Calculated properties

[TASK] vacant C site near the interface of SiO2 on 4H-SiC(1-100), in 4H-SiC, 2.1 Å from interface 2, site coordinated by 4 Si (remark: one site in one model; the defect moves or rebonds away from this site; the same calculation in HSE06 missed its lab check): effective Hubbard correlation energy U of the defect at charge +1 = 0.53 eV, effective Hubbard correlation energy U of the defect at charge 0 = 0.57 eV